Computed values

With RPBE on rescaled rev-vdW-DF2 geometries, we obtain for an atomic O adlayer on the stepped Rh(211) surface (O coverage of 5.6 atoms/nm²) (remark: the same calculation in rev-vdW-DF2 missed its lab check on pure metals) an average O adsorption energy referenced to gaseous H₂O less H₂, negative if exothermic of 0.67 eV. With BEEF-vdW on rescaled rev-vdW-DF2 geometries, we obtain for a layer of atomic O on the W(110) surface (O coverage of 5.3 atoms/nm²) (remark: the same calculation in rev-vdW-DF2 missed its lab check on pure metals) an average O adsorption energy referenced to gaseous H₂O less H₂, negative if exothermic of -1.71 eV. With BEEF-vdW on rescaled rev-vdW-DF2 geometries, we obtain for an atomic O overlayer on the mixed Al–Ru-terminated (110) facet of RuAl (O coverage of 5.3 atoms/nm²) (remark: the same calculation in rev-vdW-DF2 missed its lab check on pure metals) an average O adsorption energy referenced to gaseous H₂O less H₂, negative if exothermic of -0.71 eV.